First-principles data

With r²SCAN, we obtain for the (100) surface plane of chromium diarsenide (C2/m) (7.6 Å film) a mean nearest-neighbour distance of 2.484 Å, a z_max − z_min of the slab's atomic positions of 6.374 Å and a shortest interatomic contact of 2.431 Å. Calculations on Al incorporated on the Sn sublattice (site 1 of 2) in Sn2Si5CGe6 (P1) (1 in 6) with r²SCAN yield a unit cell dimension a of 5.536 Å, a unit-cell edge length b of 6.704 Å, a lattice parameter c of 8.738 Å, a mean dopant–nearest-neighbour distance of 2.057 Å and a volume change per atom of -0.965 %. Calculations on Ti8Si4CdSb11 (Imm2) with r²SCAN yield a D(E) averaged from about 0.4 eV below to about 0.4 eV above EF of 0.434 states/eV per atom. With WC, we obtain for L12 TaCo3 a D(E) averaged from about 0.4 eV below to about 0.4 eV above EF of 1.065 states/eV per atom. Calculations on the (010) surface plane of ytterbium(II) bromide (Pnnm) (6.8 Å film) with HSE yield an E_surf of 0.22 J m⁻². With DFT-LDA, we obtain for Au incorporated on the W sublattice in ε-ditungsten carbide (1 in 18) (remark: doubtful: it includes the strain energy of another functional's geometry) a substitution energy E_sub of 2.66 eV. Calculations on the (100) surface plane of MnFe7 (Cmmm) (4.2 Å film) with HSE yield a calculated band gap of 0.00 eV. With Stillinger-Weber (force field), we obtain for ordered ZnS0.8Se0.2 (I-4) a stiffness matrix element C44 of 31.28 GPa, a highest Γ-point phonon frequency of the simulation cell of 459.9 cm^-1, an isotropic Poisson ratio (VRH) of 0.339, a longitudinal sound velocity vl (polycrystalline) of 5.201 km s⁻¹, a polycrystalline shear wave velocity of 2.569 km s⁻¹ and a Debye temperature (elastic) of 313.3 K.